Computed values

* YAuO<sub>2</sub> (#166): HSE06+BSE median photon energy of the optical transitions 5.851 eV
* NaGeH3 (R3m): GGA-PBEsol E<sub>form</sub> -0.02 eV per atom
* TaMoCo<sub>2</sub> (#47): RPA@r2SCAN E<sub>form</sub> 0.04 eV per atom
* HgZn<sub>5</sub>S<sub>3</sub>Te<sub>3</sub> (#156): GGA-PBEsol (remark: without LO-TO splitting) highest optical phonon frequency at Γ 321 cm^-1